At the rev-vdW-DF2 level, an ordered monolayer of the alcohol C10H5F17O (R-OH → RO* + H*, R = 1H,1H,2H,2H-perfluorodecyl, H* on a surface anion) on clean (1̄11) surface of monoclinic ZrO₂ (2.25 × 10¹⁴ molecules/cm², 1 per cell) (remark: this kind of calculation missed its lab check; such changes were mostly too negative) shows a change in work function on coating (the step in the vacuum level, with no band bending) of -1.01 eV.